We ran r2SCAN, for the best-conducting or the mean polarisation on Mg$_{14}$Ti$_{7}$O$_{12}$N$_{9}$ (P$\bar{3}$m1, trigonal) and found that its energy ħω_pl of the lowest plasma resonance (highest-conductivity or mean polarisation) is 1.63 eV.
When NbWO$_{4}$ (Cmmm, orthorhombic) is calculated with r2SCAN, for the best-conducting or the mean polarisation, the energy ħω_pl of the lowest plasma resonance (highest-conductivity or mean polarisation) is 3.59 eV.
When K$_{7}$WMo$_{7}$O$_{24}$ (R3m, rhombohedral) is calculated with r2SCAN, for the best-conducting or the mean polarisation, the energy ħω_pl of the lowest plasma resonance (highest-conductivity or mean polarisation) is 2.09 eV.
When Bi$_{17}$Te$_{2}$ (R$\bar{3}$m, rhombohedral) is calculated with r2SCAN+rVV10, for the best-conducting or the mean polarisation (remark: above a zero of ε1 at 0.52 eV that is too damped to count), the energy ħω_pl of the lowest plasma resonance (highest-conductivity or mean polarisation) is 13.85 eV.
When Mg$_{3}$SnN (Pm$\bar{3}$m, cubic) is calculated with r2SCAN, for the best-conducting or the mean polarisation (remark: above a zero of ε1 at 1.87 eV that is too damped to count), the energy ħω_pl of the lowest plasma resonance (highest-conductivity or mean polarisation) is 13.83 eV.
When SrLa3Te4 (Pm-3m) is calculated with r2SCAN, for the best-conducting or the mean polarisation (remark: above a zero of ε1 at 1.89 eV that is too damped to count), the energy ħω_pl of the lowest plasma resonance (highest-conductivity or mean polarisation) is 6.92 eV.
We ran r2SCAN+rVV10, for the best-conducting or the mean polarisation on Ba3NTe (P63/mmc) (remark: above a zero of ε1 at 1.31 eV that is too damped to count) and found that its energy ħω_pl of the lowest plasma resonance (highest-conductivity or mean polarisation) is 9.75 eV.
When Pr$_{2}$RuZn$_{4}$ (P4/nmm, tetragonal) is calculated with r2SCAN, for the best-conducting or the mean polarisation (remark: above a zero of ε1 at 0.28 eV that is too damped to count), the energy ħω_pl of the lowest plasma resonance (highest-conductivity or mean polarisation) is 13.36 eV.
When hexagonal NiTe is calculated with r2SCAN+rVV10, for the best-conducting or the mean polarisation (remark: above a zero of ε1 at 2.67 eV that is too damped to count), the energy ħω_pl of the lowest plasma resonance (highest-conductivity or mean polarisation) is 5.71 eV.
When Ni$_{2}$Al$_{3}$Ge (Pnma, orthorhombic) is calculated with r2SCAN, for the best-conducting or the mean polarisation (remark: above a zero of ε1 at 2.16 eV that is too damped to count), the energy ħω_pl of the lowest plasma resonance (highest-conductivity or mean polarisation) is 17.16 eV.
When Sb$_{5}$Te$_{4}$ (P$\bar{3}$m1, trigonal) is calculated with r2SCAN+D4, for the best-conducting or the mean polarisation (remark: above a zero of ε1 at 0.94 eV that is too damped to count), the energy ħω_pl of the lowest plasma resonance (highest-conductivity or mean polarisation) is 16.45 eV.
When AgWO$_{3}$ (Pm$\bar{3}$m, cubic) is calculated with r2SCAN, for the best-conducting or the mean polarisation, the energy ħω_pl of the lowest plasma resonance (highest-conductivity or mean polarisation) is 2.29 eV.
When Sc$_{20}$Zr$_{7}$N$_{26}$ (R3m, rhombohedral) (wavelength: 555, thickness: 200) is calculated with r2SCAN, for the best-conducting or the mean polarisation, the energy ħω_pl of the lowest plasma resonance (highest-conductivity or mean polarisation) is 1.97 eV.
We ran r2SCAN, for the best-conducting or the mean polarisation on TmPdSn (Pnma, orthorhombic) (remark: above a zero of ε1 at 1.31 eV that is too damped to count) and found that its energy ħω_pl of the lowest plasma resonance (highest-conductivity or mean polarisation) is 13.99 eV.
We ran r2SCAN+rVV10, for the best-conducting or the mean polarisation on PtTe$_{4}$ (R$\bar{3}$m, rhombohedral) and found that its energy ħω_pl of the lowest plasma resonance (highest-conductivity or mean polarisation) is 6.34 eV.
When Bi$_{2}$GaS$_{4}$ (P$\bar{4}$m2, tetragonal) is calculated with r2SCAN, for the best-conducting or the mean polarisation, the energy ħω_pl of the lowest plasma resonance (highest-conductivity or mean polarisation) is 1.76 eV.
When Zr$_{2}$AlSi (Amm2, orthorhombic) is calculated with r2SCAN+rVV10, for the best-conducting or the mean polarisation (remark: above a zero of ε1 at 1.08 eV that is too damped to count), the energy ħω_pl of the lowest plasma resonance (highest-conductivity or mean polarisation) is 16.93 eV.
When PrPd2In (No. 225) is calculated with r2SCAN+rVV10, for the best-conducting or the mean polarisation (remark: above a zero of ε1 at 2.33 eV that is too damped to count), the energy ħω_pl of the lowest plasma resonance (highest-conductivity or mean polarisation) is 11.98 eV.
When LuSc2Se6 (P-3m1) is calculated with r2SCAN+rVV10, for the best-conducting or the mean polarisation, the energy ħω_pl of the lowest plasma resonance (highest-conductivity or mean polarisation) is 0.75 eV.
We ran r2SCAN+rVV10, for the best-conducting or the mean polarisation on Tm$_{5}$S$_{7}$ (C2/m, monoclinic) and found that its energy ħω_pl of the lowest plasma resonance (highest-conductivity or mean polarisation) is 1.34 eV.
We ran r2SCAN+rVV10, for the best-conducting or the mean polarisation on Na$_{3}$Sc$_{4}$NbO$_{6}$N$_{2}$ (R$\bar{3}$m, rhombohedral) and found that its energy ħω_pl of the lowest plasma resonance (highest-conductivity or mean polarisation) is 1.67 eV.
We ran r2SCAN, for the best-conducting or the mean polarisation on Ho2Ni3Si5 (Ibam) (remark: above a zero of ε1 at 1.66 eV that is too damped to count) and found that its energy ħω_pl of the lowest plasma resonance (highest-conductivity or mean polarisation) is 18.24 eV.
When Mg$_{8}$Ti$_{2}$CO$_{9}$ (R$\bar{3}$m, rhombohedral) is calculated with r2SCAN, for the best-conducting or the mean polarisation, the energy ħω_pl of the lowest plasma resonance (highest-conductivity or mean polarisation) is 1.61 eV.
When V2Se (P4/nmm) is calculated with r2SCAN+rVV10, for the best-conducting or the mean polarisation (remark: above a zero of ε1 at 0.31 eV that is too damped to count), the energy ħω_pl of the lowest plasma resonance (highest-conductivity or mean polarisation) is 21.88 eV.